Calculations on CuAuCdGeS₃Te (P1) with r²SCAN yield a mean distance from Au to its 4 nearest neighbours of 2.684 Å.